Computed values

Calculations on ZrIrIn5 (space group P4/mmm) with r2SCAN meta-GGA yield an electrical resistivity at 300 K of 28.4 micro-ohm cm.
With r2SCAN meta-GGA, we obtain for Ti3NbAl4 (space group C2/m) an electrical resistivity at 300 K of 21.6 micro-ohm cm.
With DFT (PBEsol), we obtain for ordered Ta2Ge0.5Si0.5 (space group I422) an electrical resistivity at 300 K of 44.8 micro-ohm cm.
Calculations on Zr2NTe (space group P63/mmc) with r2SCAN meta-GGA yield an electrical resistivity at 300 K of 29.8 micro-ohm cm.
With r2SCAN meta-GGA, we obtain for YAu2Al3 (space group P6/mmm) an electrical resistivity at 300 K of 14.8 micro-ohm cm.
With r2SCAN meta-GGA, we obtain for ordered Ti0.5Hf0.5N (space group R-3m) an electrical resistivity at 300 K of 22.2 micro-ohm cm.
With r2SCAN meta-GGA, we obtain for Mg2LaCu2 (space group I4/mmm) (keeping the Mg2LaPt2 lattice) an electrical resistivity at 300 K of 16.3 micro-ohm cm.
With DFT (PBEsol), we obtain for Mo3Ni (space group Pm-3n) an electrical resistivity at 300 K of 49.6 micro-ohm cm.
With r2SCAN meta-GGA, we obtain for MgY2Al7 (space group P-4m2) an electrical resistivity at 300 K of 38.8 micro-ohm cm.
Calculations on NbTiGe2 (space group P2/m) (keeping the HfTiGe2 lattice) with r2SCAN meta-GGA yield an electrical resistivity at 300 K of 50.2 micro-ohm cm.
With r2SCAN meta-GGA, we obtain for face-centered cubic Au an electrical resistivity at 300 K of 2.9 micro-ohm cm. Experimentally, Au (Fm-3m) has a resistivity of 2.35 μΩ cm (fcc, 293 K).
With DFT (PBEsol), we obtain for Pd3In (space group Pmm2) an electrical resistivity at 300 K of 12.7 micro-ohm cm.
With DFT (PBEsol), we obtain for Ti3NbCN3 (space group Pmm2) (keeping the Ti3VCN3 lattice) an electrical resistivity at 300 K of 15.1 micro-ohm cm.
Calculations on Pt2Ge (space group I4/mmm) with r2SCAN meta-GGA yield an electrical resistivity at 300 K of 5.9 micro-ohm cm.
With DFT (PBEsol), we obtain for MgScAgNi (space group F-43m) an electrical resistivity at 300 K of 12.8 micro-ohm cm.
With DFT (PBEsol), we obtain for Ti2NAs (space group P63/mmc) an electrical resistivity at 300 K of 24.0 micro-ohm cm.